Calculated properties

Calculations on Cu substituting for Zn in LiNbO3-type ZnTiO3 (space group R3c) (1 in 8) with r2SCAN+rVV10 yield a net spin moment of the cell of 1 μB and a largest spin moment on one atom of 0.681 μB.
With PBEsol+DMFT, we obtain for Rb$_2$MnHgCl$_6$ (space group I4/mmm) (remark: not the ground state) a largest lasting moment of a d shell in the paramagnet of 4.787 μB and a largest instantaneous moment of a d shell of 4.809 μB.